Within GAM, a neutral La vacancy in CaLa2SbN (space group P4/mmm) (30-atom cell) is found to have an average DOS within approximately ±0.4 eV of the Fermi level of 0.895 states/eV per atom.
Cl_F in PdNF (space group P-1, No. 2) (1/12 substitution) was studied in r²SCAN (remark: doubtful: it relaxed to a cell whose proportions differ from the given one's by over 8%), where its average DOS within approximately ±0.4 eV of the Fermi level equals 0.224 states/eV per atom.